Simulation summary

1. r-BN [R3m], -1% biaxial strain in the (0001) plane: rev-vdW-DF2 softest optical mode frequency at q = 0 (negative if unstable) 737.3 1/cm
2. orthorhombic Ba2CdS3 [Immm]: PBEsol softest optical mode frequency at q = 0 (negative if unstable) -100.3 1/cm, average high-frequency dielectric constant 6.282, static refractive index n(0) averaged over directions 2.506
3. hexagonal Sb2Te [P-3m1], +2% biaxial strain in the (0001) plane: r²SCAN+D3(BJ) softest optical mode frequency at q = 0 (negative if unstable) 24.66 1/cm
4. CuTlI4 [I-4]: PET-OMat-S+D3(BJ) (machine-learned potential) softest optical mode frequency at q = 0 (negative if unstable) 34.47 1/cm